1. Hf7AlC2N2 in Pmm2, +3% biaxial strain in the (001) plane: LAK density of states N(E) averaged over approximately E<sub>F</sub> ± 0.4 eV 0.448 states/eV per atom
2. Ta2C in Pnma, on the lattice of Mo2C: DFT (PBEsol) density of states N(E) averaged over approximately E<sub>F</sub> ± 0.4 eV 0.312 states/eV per atom
3. monoclinic C<sub>4</sub>H<sub>2</sub>N<sub>2</sub>S<sub>4</sub> in P2<sub>1</sub>/c, no. 14, at 4.5 GPa: rVV10 density of states N(E) averaged over approximately E<sub>F</sub> ± 0.4 eV 0.201 states/eV per atom
4. triclinic Co<sub>4</sub>Pd<sub>5</sub>PtNi<sub>2</sub> in P1, no. 1, P1-type order, 35% pairs of dissimilar atoms: r²SCAN+rVV10 density of states N(E) averaged over approximately E<sub>F</sub> ± 0.4 eV 0.853 states/eV per atom, spin polarization near E<sub>F</sub> -64.67 %, largest on-site spin moment 2.179 Bohr magnetons
5. SiSbTe3 in No. 1: rev-vdW-DF2 density of states N(E) averaged over approximately E<sub>F</sub> ± 0.4 eV 0.402 states/eV per atom, E<sub>rel</sub> (reference: Cm ordering, 33% unlike pairs) -1.006 meV per atom
6. cubic Ir<sub>2</sub>ZnAl in Pm-3m, no. 221: DFT (r2SCAN) (remark: doubtful) density of states N(E) averaged over approximately E<sub>F</sub> ± 0.4 eV 0.229 states/eV per atom
7. U3O8 in Cmmm, started as Cmmm: DFT (PBEsol) (remark: doubtful) density of states N(E) averaged over approximately E<sub>F</sub> ± 0.4 eV 0.905 states/eV per atom, spin polarization near E<sub>F</sub> 70.02 %
8. Mn3IrRhSe8 in Cm, at 1 GPa: DFT (r2SCAN) (remark: not the ground state) density of states N(E) averaged over approximately E<sub>F</sub> ± 0.4 eV 0.277 states/eV per atom, spin polarization near E<sub>F</sub> 65.97 %, largest on-site spin moment 4.254 Bohr magnetons
9. Ba2CaCu2Tl2O8 in I4/mmm, +0.8% uniaxial strain along [100]: DFT (r2SCAN) density of states N(E) averaged over approximately E<sub>F</sub> ± 0.4 eV 0.139 states/eV per atom, E(ε) − E(0) 0.288 meV per atom, σ<sub>uniaxial</sub> (tensile > 0) 1.006 GPa
10. tetragonal Y<sub>6</sub>Fe<sub>4</sub>AgAu in I4/mmm, no. 139: DFT (r2SCAN) (remark: doubtful: it relaxed to a cell whose proportions differ from the given one's by over 8%) density of states N(E) averaged over approximately E<sub>F</sub> ± 0.4 eV 0.878 states/eV per atom, spin polarization near E<sub>F</sub> -27.25 %, G<sub>H</sub> 31.62 GPa, Young's modulus E in the Hill approximation 81.80 GPa, C<sub>11</sub> 113.7 GPa, C<sub>12</sub> 41.06 GPa
11. hexagonal MoAs in P6<sub>3</sub>/mmc, no. 194: DFT (r2SCAN) density of states N(E) averaged over approximately E<sub>F</sub> ± 0.4 eV 0.469 states/eV per atom, G<sub>H</sub> 122.0 GPa, Young's modulus E in the Hill approximation 302.0 GPa, Poisson's ratio (Voigt–Reuss–Hill average) 0.238, polycrystalline longitudinal sound velocity 6.359 km s⁻¹, shear sound speed (polycrystalline) 3.728 km s⁻¹
12. orthorhombic Ti<sub>2</sub>Ta<sub>2</sub>CoAl<sub>7</sub> in Imm2, no. 44: SOGGA density of states N(E) averaged over approximately E<sub>F</sub> ± 0.4 eV 0.589 states/eV per atom, spin polarization near E<sub>F</sub> -2.34 %, largest on-site spin moment 0.505 Bohr magnetons
13. tetragonal Mo<sub>5</sub>Ge<sub>3</sub> in I4/mcm, no. 140, +1.5% uniaxial deformation along [001]: MS-B86bl density of states N(E) averaged over approximately E<sub>F</sub> ± 0.4 eV 0.680 states/eV per atom
14. orthorhombic NiPdIn<sub>2</sub> in Pmm2, no. 25, +0.5% biaxial strain parallel to (001): hybrid DFT (HSE06) density of states N(E) averaged over approximately E<sub>F</sub> ± 0.4 eV 0.290 states/eV per atom, E(ε) − E(0) 0.415 meV per atom, average in-plane stress (tensile positive) 0.841 GPa
15. Ti7Pb4 in R-3m: DFT (PBEsol) density of states N(E) averaged over approximately E<sub>F</sub> ± 0.4 eV 1.057 states/eV per atom
16. monoclinic Sc<sub>4</sub>SbTe<sub>3</sub> in P2/c, no. 13: DFT (PBEsol) density of states N(E) averaged over approximately E<sub>F</sub> ± 0.4 eV 0.653 states/eV per atom, ΔE vs. I4/mmm order 0.247 meV per atom
17. orthorhombic Hf<sub>4</sub>CoNi<sub>3</sub>Si<sub>4</sub> in Pmm2, no. 25, cell parameters taken from V<sub>4</sub>CoNi<sub>3</sub>Si<sub>4</sub>: HISS density of states N(E) averaged over approximately E<sub>F</sub> ± 0.4 eV 0.224 states/eV per atom
18. monoclinic InB<sub>5</sub>P<sub>3</sub>As<sub>3</sub> in Cm, no. 8: DFT (PBEsol) density of states N(E) averaged over approximately E<sub>F</sub> ± 0.4 eV 0.119 states/eV per atom
19. Sc6AlN7 in I4/mmm: N12 density of states N(E) averaged over approximately E<sub>F</sub> ± 0.4 eV 0.035 states/eV per atom
20. hexagonal SrIr<sub>2</sub>In<sub>9</sub> in P6/mmm, no. 191, +1.2% biaxial strain parallel to (11-20): DFT (LDA) density of states N(E) averaged over approximately E<sub>F</sub> ± 0.4 eV 0.333 states/eV per atom
21. monoclinic Pb<sub>5</sub>Se<sub>5</sub>O in C2/m, no. 12: vdW-DF-cx density of states N(E) averaged over approximately E<sub>F</sub> ± 0.4 eV 0.477 states/eV per atom
22. MgScCuZn in P4/nmm: DFT (PBEsol) density of states N(E) averaged over approximately E<sub>F</sub> ± 0.4 eV 0.482 states/eV per atom
23. trigonal NbSeS in P-3m1, no. 164, P-3m1-type order, 12% pairs of dissimilar atoms: GFN1-xTB (tight binding) density of states N(E) averaged over approximately E<sub>F</sub> ± 0.4 eV 0.988 states/eV per atom, E<sub>rel</sub> (reference: P-3m1 ordering, 25% unlike pairs) -53.88 meV per atom
24. tetragonal Sr<sub>3</sub>HfFe<sub>2</sub>O<sub>9</sub> in P4/mmm, no. 123: DFT (PBEsol) density of states N(E) averaged over approximately E<sub>F</sub> ± 0.4 eV 0.222 states/eV per atom, spin polarization near E<sub>F</sub> -42.11 %, largest on-site spin moment 2.694 Bohr magnetons